First-principles data

Task: estimate the r²SCAN result for intermetallic V10CuAu [C2/m] (sheared by +1.5% between the [010] and [100] axes).
Answer: DOS within ~0.4 eV of EF 1.018 states/eV per atom, energy relative to the unstrained structure 0.621 meV per atom and σ_shear 0.999 GPa

Q: What does MS-B86bl give for Ge3Si4C5 [P3m1]?
A: The DOS within ~0.4 eV of EF is 0.165 states/eV per atom.

Q: What does HSE give for intermetallic Zr3Co3Zn2Hg [Amm2] (Pm site ordering, fraction of unlike pairs = 50%)?
A: The DOS within ~0.4 eV of EF is 0.425 states/eV per atom, the spin polarization P close to the Fermi level is 17.67 % and the maximum site-projected spin moment is 1.870 μB.

Task: estimate the LDA result for titanium hafnium niobium oxide (TiHf2NbO8) [C222].
Answer: DOS within ~0.4 eV of EF 0.541 states/eV per atom, spin polarization P close to the Fermi level 27.68 % and maximum site-projected spin moment 0.367 μB

In experiments on MnGaGe (Cu2Sb type, P4/nmm), the ordered moment is 1.66 μB (for Mn, M(I) site).
Task: estimate the r²SCAN result for manganese gallium germanide (MnGaGe) [P4/nmm] (ferromagnetic order).
Answer: DOS within ~0.4 eV of EF 0.454 states/eV per atom, spin polarization P close to the Fermi level -20.13 % and maximum site-projected spin moment 3.315 μB

Task: estimate the r²SCAN result for Hf2Nb2WC5 [R3m].
Answer: DOS within ~0.4 eV of EF 0.276 states/eV per atom

Task: estimate the optB86b-vdW result for intermetallic Ti8Ru3Cu5 [P4mm].
Answer: DOS within ~0.4 eV of EF 1.020 states/eV per atom

Q: What does r²SCAN give for Ti4RuFe3 [P4/mmm]?
A: The DOS within ~0.4 eV of EF is 0.336 states/eV per atom.

Q: What does BLYP give for Ta2IrNi8 [C2/m]?
A: The DOS within ~0.4 eV of EF is 0.998 states/eV per atom.

Q: What does HSE give for hafnium tantalum titanium silicide (Hf3Ta4TiSi4) [Amm2] ((001) plane strained biaxially by -1%)?
A: The DOS within ~0.4 eV of EF is 0.415 states/eV per atom, the energy relative to the unstrained structure is 4.092 meV per atom and the average in-plane stress (tensile positive) is -4.005 GPa.

Task: estimate the r²SCAN+D3(BJ) result for AgTe2O5 [C2/c] (+1.6% (001) biaxial strain, out-of-plane dimension fixed).
Answer: DOS within ~0.4 eV of EF 0.250 states/eV per atom, energy relative to the unstrained structure 2.420 meV per atom and average in-plane stress (tensile positive) 1.854 GPa

Task: estimate the AM05 result for intermetallic Fe12Mn3Ni [Pm-3m].
Answer: DOS within ~0.4 eV of EF 1.401 states/eV per atom, spin polarization P close to the Fermi level 8.15 % and maximum site-projected spin moment 2.725 μB

Q: What does vdW-DF3-opt2 give for C6H8As2O4 [P21/c]?
A: The DOS within ~0.4 eV of EF is 0.036 states/eV per atom.

Q: What does r²SCAN give for barium vanadium oxide (BaV3O8) [C2/m]?
A: The DOS within ~0.4 eV of EF is 0.149 states/eV per atom, the spin polarization P close to the Fermi level is 97.72 % and the maximum site-projected spin moment is 0.899 μB.

Task: estimate the GGA-PBEsol result for intermetallic Ni5Co2Ag4 [Cm].
Answer: DOS within ~0.4 eV of EF 1.189 states/eV per atom, spin polarization P close to the Fermi level -68.63 % and maximum site-projected spin moment 1.837 μB

Q: What does AM05 give for Al4NP2Sb [Ima2]?
A: The DOS within ~0.4 eV of EF is 0.226 states/eV per atom.